We ran GLLB-SC on GaSe (C2/m) (in the unit cell of GaTe) and found that its calculated minimum direct energy gap is 1.469 eV. In experiments on unstrained GaSe (phase not stated), the smallest direct gap is 2.02 eV (single crystal, 298 K). When MgCd2Sn2Te5 (I-4m2) is calculated with vdW-DF3-opt2, the calculated minimum direct energy gap is 0.738 eV.